Computed values

Formula & Space group & System & Theory & Result \\
\hline
InAlTe2 & I4/mcm & - & HSE & calculated band gap 0.20 eV \\
Zr5Ge3B(11-20) slab & P63/mcm & - & r²SCAN & surface energy 1.87 J/m2 \\
Na2Ni3O5(1 0 -3) slab & P-1 & - & r2SCAN+U+rVV10 & surface energy 0.90 J/m2 \\
Cr5B3(3 1 0) slab & I4/mcm & spin-unpolarized & r²SCAN & surface energy 3.86 J/m2 \\
In7VSe20 & P1 & - & r2SCAN+rVV10 & net magnetic moment 0.00 μB/atom \\
Hf2TiN & C2221 & - & r²SCAN & calculated band gap 0.00 eV \\
HfZr2N4 & I-42d & - & r²SCAN & volume 11.0 Å³/atom \\
V2Si & Pnma & - & r²SCAN & net magnetic moment 0.00 μB/atom \\
Pd7CdAs2 & I4/mmm & - & r²SCAN & net magnetic moment 0.00 μB/atom \\
ZrMn6GaGe5 & P-6m2 & - & r²SCAN & formation energy -0.27 eV/atom \\
Th3CoCd3 & Fd-3m & - & r²SCAN & volume 25.4 Å³/atom \\
AgMg2InSe4 & Cm & O_i center & the study of a defect (r2SCAN+rVV10, against HSE06's band edges) & defect's formation energy in mid-gap, under the growth that favours it 2.23 eV; interstitial's formation energy in mid-gap, from its element -0.94 eV \\